First-principles data

TiI4 adsorbed on Ru(0001), with a full layer of H in fcc hollows (coverage 0.99 per nm², intact) was studied in r²SCAN+rVV10, where its shortest nonbonded distance from adsorbate I to surface Ru equals 4.02 Å and its largest change in I-Ti bond length on adsorption equals 0.006 Å.